{"formula": "cubic SrTiO3", "sg": "Pm-3m", "xc": "HSE06", "calculated maximum bandgap in the neighbourhood of the Fermi energy [eV]": 3.264, "calculated E_gap (HOMO-LUMO) [eV]": 3.264, "lab value": "band gap 3.26 eV (perovskite)"}
{"formula": "Cd4SeS3", "sg": "P-43m", "xc": "Stillinger-Weber (force field)", "cell volume per atom [Å^3/atom]": 25.5}
{"formula": "MnNiP", "sg": "Pnma", "case": "(0 1 0) facet, film thickness 6.9 Å", "xc": "LDA", "electron work function [eV]": 5.02}
{"formula": "Ni3RuSi8", "sg": "Pm-3m", "xc": "r²SCAN", "ΔHf [eV atom⁻¹]": -0.38}
{"formula": "Zr4AlPb", "sg": "P-6m2", "xc": "PBE", "remark": "doubtful: it includes the strain energy of another functional's geometry", "ΔHf [eV atom⁻¹]": -0.25}
{"formula": "Cs2ZrPAs", "sg": "Immm", "case": "(010) surface, 8.0 Å film", "xc": "PBE", "surface energy γ [J/m^2]": 0.27}
{"formula": "Pb2SnSeTe2", "sg": "Imm2", "case": "(100) surface, 4.4 Å film", "xc": "PBEsol", "calculated energy gap [eV]": 0.72}
{"formula": "Ta2Nb4CN2", "sg": "C2", "xc": "optB86b-vdW", "remark": "doubtful: it includes the strain energy of another functional's geometry", "ΔHf [eV atom⁻¹]": -0.94}
{"formula": "ZrSeS2", "sg": "Pm", "case": "free-standing 2D crystal, 2L", "xc": "HSE06@PBE", "calculated minimum vertical band gap [eV]": 1.689}
{"formula": "ZrHfN2", "sg": "P4/mmm", "case": "(1 1 0) facet, film thickness 9.0 Å", "xc": "PBE", "remark": "doubtful: it includes the strain energy of another functional's geometry", "surface energy γ [J/m^2]": 1.50}
{"formula": "FeCo2Zn", "sg": "P4/mmm", "xc": "PBE", "unit-cell edge length a [angstrom]": 2.854, "unit cell dimension c [angstrom]": 5.732, "theoretical density [g/cm³]": 8.504, "average nearest-neighbour interatomic distance [angstrom]": 2.453, "closest atom–atom distance [angstrom]": 2.430}
{"formula": "2H-SnS2", "sg": "P-3m1", "case": "sheet, 3 layers", "xc": "HSE06@PBE", "IP [eV]": 7.22, "lab value": "SnS2 (P-3m1): ionisation energy 6.44 eV (single crystal, 300 K, slight surface contamination, possible band bending, XPS)"}